TaRuN2 in Pmm2, orthorhombic | BLYP | density of states N(E) averaged over approximately E_F ± 0.2 eV 0.340 states/eV per atom | average Fermi velocity 4.403 10⁵ m/s
Ni3In2Ge in P6/mmm, hexagonal | OFR2 | volume per atom 15.8 Å^3/atom